Compound  Space group  System  Functional  net magnetic moment μ [μB per atom]
Ca4FeO5  I4/m  (110) surface, 10.4 Å film  HISS  0.40